isotropic Eliashberg theory in r2SCAN gives δ-WC a r2SCAN superconducting transition temperature from isotropic Eliashberg theory of 0.0 K. In the lab, WC (fcc, Fm-3m) shows a superconducting temperature of 10 K.

isotropic Eliashberg theory in r2SCAN predicts that PtNi3Si4 (P2_1/m) has a r2SCAN superconducting transition temperature from isotropic Eliashberg theory of 0.0 K.

isotropic Eliashberg theory in r2SCAN predicts that Pd5B2 (C2/c) has a r2SCAN superconducting transition temperature from isotropic Eliashberg theory of 0.0 K.

isotropic Eliashberg theory in r2SCAN gives NiW3B3 (Cmcm) a r2SCAN superconducting transition temperature from isotropic Eliashberg theory of 0.0 K.

isotropic Eliashberg theory in r2SCAN gives anti-CdI2-type Ti2O (P-3m1) a r2SCAN superconducting transition temperature from isotropic Eliashberg theory of 0.0 K.

isotropic Eliashberg theory in r2SCAN gives Ti2ScN2 (Immm) a r2SCAN superconducting transition temperature from isotropic Eliashberg theory of 3.8 K.

isotropic Eliashberg theory in r2SCAN gives TaSiAs (P4/nmm) a r2SCAN superconducting transition temperature from isotropic Eliashberg theory of 0.0 K.

isotropic Eliashberg theory in r2SCAN gives ZnCu3Ti (Cmcm) a r2SCAN superconducting transition temperature from isotropic Eliashberg theory of 0.0 K.

isotropic Eliashberg theory in r2SCAN gives Hg5Tm (Cmmm) a r2SCAN superconducting transition temperature from isotropic Eliashberg theory of 2.4 K.

isotropic Eliashberg theory in r2SCAN gives Hf2Ge (I4/mcm) a r2SCAN superconducting transition temperature from isotropic Eliashberg theory of 0.0 K.